Calculated properties

MnP-type tungsten monophosphide(001) surface, 9.3 Å slab by DFT (PBEsol) -> electronic DOS in a window of about ±0.2 eV centered on the Fermi energy 0.544 states/eV per atom
Ga2TeSe (P3m1), sheet, 2 layers by HSE06@PBE -> E<sub>vac</sub> − E<sub>VBM</sub> 5.29 eV
ordered Sn<sub>0.1</sub>Ge<sub>0.9</sub> (#8), neutral vacancy on the germanium sublattice (VGe) (site 6 of 9), cell size N<sub>atoms</sub> = 30 by GFN1-xTB (tight binding) -> calculated energy separation between the highest filled and lowest empty states 0.000 eV
cotunnite-type calcium dihydride (#62), copper substitutional on calcium (CuCa), 1 in every 8 substituted by optB86b-vdW (remark: doubtful: it includes the strain energy of another functional's geometry) -> substitution energy 3.63 eV
CdZn2S3 (I-4m2), As substituting for S (next to 2 Cd and 2 Zn), 1 in 15 by DFT (r2SCAN) -> total spin moment per cell 1 μB, largest single-site spin moment (m<sub>max</sub>) 0.253 μB
ordered In<sub>0.5</sub>Ga<sub>0.5</sub>S, lead substitutional on gallium (PbGa) in a sheet, 1 in every 9 substituted by DFT (PBEsol) (remark: doubtful) -> total spin moment per cell 0.500 μB, largest single-site spin moment (m<sub>max</sub>) 0.049 μB
ordered NiP<sub>0.5</sub>As<sub>0.5</sub>(010) surface (#12), 7.0 Å slab by RPBE (remark: doubtful: it includes the strain energy of another functional's geometry) -> γ<sub>surf</sub> 0.80 J/m2
stannous sulfide (SnS) (#62), (010) surface plane, 4.0 Å slab by HSE03 -> E<sub>vac</sub> − E<sub>VBM</sub> 5.45 eV [measured: SnS (Pnma): ionisation energy 4.71 eV (single crystal, 300 K, XPS)]
HfZrNb2N4 (Pmm2) by DFT (LDA) -> electronic DOS in a window of about ±0.4 eV centered on the Fermi energy 0.363 states/eV per atom
GeBi<sub>2</sub>Te<sub>4</sub> (#166), neutral bismuth-on-tellurium antisite defect (BiTe) (3-fold site), relative to the pure elements, supercell of 28 atoms by PET-MAD-S 1.6 (machine-learned potential) (remark: doubtful: it includes the strain energy of another functional's geometry) -> defect formation energy 0.64 eV
TiGeSi(001) surface (#15), 10.7 Å slab by DFT (LDA) -> ⟨d<sub>NN</sub>⟩ 2.528 Å, film thickness (nucleus to nucleus) 8.901 Å, separation of the closest pair of atoms 2.456 Å
ordered Sc<sub>0.5</sub>Al<sub>0.5</sub>N (#115) by DFT (PBE) -> atomic volume 12.6 A^3/atom